Calculated properties

Task: estimate the r2SCAN+rVV10 result for a surface Rh atom (bonded to 9 Rh, and to Cl and Si of the adsorbate; 0.1 Å above the adsorbate-free surface's top heavy atom) beside reacted SiHCl3 (split into Cl2Si (on Rh), H (on Rh) and Cl (on Rh)) on bare Rh(111) (coverage 1.01 per nm²) (remark: other products may be lower).
Answer: shortest Rh–Rh bond 2.65 Å, Rh-Rh bond length (max) 2.76 Å, Rh–Cl bond length to the adsorbate 2.52 Å and Rh–Si bond length to the adsorbate 2.78 Å